Simulation summary

Crystal	Space group	System	Theory	Remark	Result
B2 Co2 Fe1 Ni1	Cm	+2% isotropic strain within the (010) plane	DFT-LDA	doubtful: the average over energy may be far from the value at the Fermi level itself, and can even change the other way	density of states within about 0.2 eV of the Fermi level 1.175 states/eV per atom
La1 Y2	P-6m2	+1.2% [11-20] uniaxial strain	DFT (PBEsol)	-	density of states within about 0.2 eV of the Fermi level 1.821 states/eV per atom; energy relative to the unstrained cell 0.656 meV/atom; uniaxial stress, positive in tension 0.597 GPa
Si2 W1	Fm-3m	-	DFT (PBE)	-	density of states within about 0.2 eV of the Fermi level 0.798 states/eV per atom
Se	C2/m	-	MS2	doubtful	density of states within about 0.2 eV of the Fermi level 0.063 states/eV per atom
Au1 Cu1 Si4 Ti2	P-4m2	-	r2SCAN meta-GGA	-	density of states within about 0.2 eV of the Fermi level 0.440 states/eV per atom
Ag2Te	F-43m	at 1 GPa	PBE+D3(BJ)	doubtful: the average over energy may be far from the value at the Fermi level itself, and can even change the other way	density of states within about 0.2 eV of the Fermi level 0.112 states/eV per atom
TmSb	Fm-3m	-	r2SCAN+D4	-	density of states within about 0.2 eV of the Fermi level 2.562 states/eV per atom; mean Fermi velocity 1.297 10⁵ m/s; spin polarisation near the Fermi level -86.86 %; largest spin moment on one atom 1.557 μB
C15 Be2Ta	-	-	PW91	-	density of states within about 0.2 eV of the Fermi level 0.644 states/eV per atom